First-principles data

Compound & Space group & Case & Method & Remark & Result & lab value \\
\hline
Ga$_2$NAs & R3m & (11$\bar{2}$0) face, 5.4 Å thin film & r2SCAN meta-GGA & doubtful: it includes the strain energy of another functional's geometry & surface energy 0.54 J/m2 & - \\
As$_2$Se$_3$ & C2/m & free-standing 2D crystal, 2 layers thick & revPBE+D3(BJ) & - & effective mass of electrons 0.13 m_0 & - \\
SiAl$_2$ & I4/mmm & Ni incorporated on the Al sublattice, site fraction 1/18 & DFT (PBE) & - & a-axis lattice constant 2.924 Å; lattice constant c 10.96 Å; avg. dopant–NN distance (12 neighbors) 2.761 Å; atomic volume change ΔΩ/Ω$_0$ -0.103 % & - \\
ScInN$_2$ & R$\bar{3}$m & Hf incorporated on the Sc sublattice, site fraction 1/7 & PET-MAD-S 1.6 (machine-learned potential) & - & energy of substitution -0.13 eV & - \\
Ga$_2$AlAs$_3$ & Imm2 & neutral Ga-on-Al antisite defect, 30-atom supercell, referenced to the pure elements & PET-OMAD-S (machine-learned potential) & - & formation energy 0.22 eV & - \\
SnO$_2$ & I4/m & (100) face, 5.3 Å thin film & DFT (PBEsol) & - & electron affinity 6.65 eV & SnO2 (P42/mnm): electron affinity = 4.8 eV \\
NbMo & Cmmm & (010) face, 13.6 Å thin film & DFT (PBEsol) & - & average nearest-neighbor distance 2.721 Å; slab thickness between the outermost nuclei 11.38 Å; smallest interatomic separation 2.659 Å & - \\
Ga2PAs & Cm & under -0.75% of biaxial strain in the (11-20) plane ({110} on the underlying cubic axes) & DFT (PBEsol) & - & a-axis lattice constant 6.743 Å; unit-cell edge length b 3.939 Å; lattice constant c 6.745 Å & - \\
SnSi & Pmma & (100) face, d$_{slab}$ = 8.6 Å, hydrogen termination & DFT-LDA & doubtful & work function φ 4.05 eV & - \\
W$_2$S$_3$Se & Pmn2$_1$ & - & PBE+D3(BJ) & doubtful & effective mass of electrons 0.48 m_0 & - \\
wurtzite ZnSe & - & (10$\bar{1}$0) face, 10.5 Å thin film & HSE06 hybrid DFT & - & calculated energy gap 2.70 eV & bulk ZnSe (wurtzite, P63mc): band gap = 2.8 eV (0 K, direct) \\
In3GaAs4 & R3m & P substituting for As (site 4 of 4), 1 in 16 & r2SCAN meta-GGA & - & energy of substitution -0.02 eV & - \\
Hf2ZrTa3N6 & P3m1 & Nb substituting for Ta (site 3 of 3), 16.7% Nb & DFT (PBEsol) & - & DOS within ~0.4 eV of E$_F$ 0.302 states/eV per atom & - \\
orthorhombic Mo$_2$NiB$_2$ & - & - & DFT (PBEsol) & doubtful: it includes the strain energy of another functional's geometry & enthalpy of formation -0.58 eV atom⁻¹ & - \\
GaAlO$_3$ & R$\bar{3}$ & (0001) face, 8.8 Å thin film & DFT (PBEsol) & - & VBM depth below vacuum 6.66 eV & - \\
cubic ZnNiIn4O8 & F-43m, #216 & - & DFT (PBE) & - & DOS within ~0.4 eV of E$_F$ 0.220 states/eV per atom; spin polarization near E$_F$ -97.76 %; highest spin moment of any atom 1.516 Bohr magnetons & - \\